## (11-20) Zn2SeTe surface (P3m1), 4.2 Å film
r²SCAN results
surface energy γ: 0.2 J/m2

## SnGeSb2Te2Se3 (Cm)
PW91 results
computed bandgap: 0.0 eV

## Si5C2Ge3 (Cm), Sb_Ge defect (site 2 of 3), 1 in 9
GGA-PBEsol results
DOS within ~0.4 eV of E_F: 0.140 states/eV per atom

## (11-20) beta-KBiS2 surface, 4.2 Å film
WC results
conduction band minimum below the vacuum level: 2.2 eV

## GaCo, (110)-oriented film, about 12 Å thick, with Hf for the outermost Ga
LDA results
magnetic moment per atom: 0.0 μB per atom

## (11-20) 2H-AlP surface, 9.7 Å film
PBEsol+D3 results
VBM depth below vacuum: 5.8 eV

## (001) MnFe2CoNi2 surface (P2/m), 6.1 Å film
LDA (VWN) results
remark: doubtful: it includes the strain energy of another functional's geometry
surface energy γ: 2.4 J/m2

## Na2Se3 (Cmc21)
vdW-DF-cx results
volume: 24 A^3/atom